## gaseous GaC4Cl2H10NO, the monomer of Ga2(dmae)2Cl4, from the crystal with space group P21/c, 2 formula units per primitive cell
rev-vdW-DF2 results
dipole moment: 7.03 D
lowest harmonic wavenumber: 33 cm-1

## neutral Na atom interacting with a neutral Nb atom in vacuum, lowest state found, positive when the dipole vector (− to +) points toward Nb
scalar-relativistic r2SCAN results
dipole moment (0.5 Å apart): -2.01 D
dipole moment (0.6 Å apart): 2.21 D
dipole moment (0.7 Å apart): 2.20 D
dipole moment (0.8 Å apart): 1.70 D
dipole moment (0.9 Å apart): 1.09 D
dipole moment (1 Å apart): 0.54 D

## neutral He atom interacting with a neutral Sc atom in vacuum, lowest state found, positive when the dipole vector (− to +) points toward Sc
scalar-relativistic r2SCAN results
dipole moment (2 Å apart): -1.76 D
dipole moment (2.2 Å apart): -1.67 D
dipole moment (2.4 Å apart): -1.46 D
dipole moment (2.6 Å apart): -1.22 D
dipole moment (2.8 Å apart): -0.98 D
dipole moment (3 Å apart): -0.76 D

## gaseous Si(vinyl)Cl, name: chloro(vinyl)silicon
ωB97M-V without VV10//ωB97X-D3(BJ) results
dipole moment: 2.36 D

## gaseous GaF3(NMe3)
PBE0-D3(BJ) results
dipole moment: 6.69 D
HOMO energy: -9.33 eV
calculated HOMO-LUMO gap: 8.72 eV
zero-point energy: 342.2 kJ/mol
standard entropy at 298 K: 417 J/(mol K)
harmonic wavenumber of the strongest infrared band: 683 cm-1

## gaseous Si(NCO)4, name: tetrakis(isocyanato)silane
ωB97M-V without VV10//ωB97X-D3(BJ) results
dipole moment: 0.06 D

## gaseous Ti(C5Me5)(OMe)3, name: trimethoxo(pentamethylcyclopentadienyl)titanium
ωB97M-V without VV10//ωB97X-D3(BJ) results
dipole moment: 1.53 D

## gaseous IrS2, name: iridium disulfide
ωB97M-V without VV10//ωB97X-D3(BJ) results
remark: spin-contaminated
dipole moment: 0.80 D